DFT results

crystal  space group  functional  result  experiment
HBO<sub>2</sub>  #9  r2SCAN+rVV10  theoretical density 2.70 g/cm³; cohesive energy 5.57 eV atom⁻¹  HBO2 (phase not stated): density 2.49 g/cm³
copper molybdenum oxide (Cu<sub>2</sub>MoO<sub>3</sub>)  #99  r2SCAN meta-GGA  theoretical density 5.70 g/cm³; energy relative to competing phases 51 meV atom⁻¹; cohesive energy 4.99 eV atom⁻¹; N(E<sub>F</sub>) 0.15 per eV per atom  -
barium hafnium niobium telluride (Ba<sub>2</sub>HfNbTe<sub>6</sub>)  #2  r2SCAN meta-GGA  theoretical density 6.22 g/cm³; energy relative to competing phases 40 meV atom⁻¹; cohesive energy 4.32 eV atom⁻¹  -
cobalt silver arsenide (CoAgAs)  #11  r2SCAN+rVV10  theoretical density 9.16 g/cm³; energy relative to competing phases 61 meV atom⁻¹; cohesive energy 3.83 eV atom⁻¹; N(E<sub>F</sub>) 0.35 per eV per atom  -
ZrGe<sub>2</sub>N<sub>4</sub>  #148  r2SCAN meta-GGA  theoretical density 5.14 g/cm³; cohesive energy 5.28 eV atom⁻¹  -
lutetium molybdenum oxide (Lu<sub>2</sub>MoO<sub>5</sub>)  #83  r2SCAN meta-GGA  theoretical density 8.69 g/cm³; energy relative to competing phases 37 meV atom⁻¹; cohesive energy 6.75 eV atom⁻¹  -
Ge<sub>5</sub>Se<sub>4</sub>S  #166  r2SCAN+rVV10  theoretical density 5.09 g/cm³; energy relative to competing phases 12 meV atom⁻¹; cohesive energy 3.66 eV atom⁻¹; N(E<sub>F</sub>) 0.05 per eV per atom  -
bismuth tin telluride (Bi<sub>2</sub>SnTe<sub>5</sub>)  #5  r2SCAN+rVV10  theoretical density 7.16 g/cm³; energy relative to competing phases 9 meV atom⁻¹; cohesive energy 2.87 eV atom⁻¹  -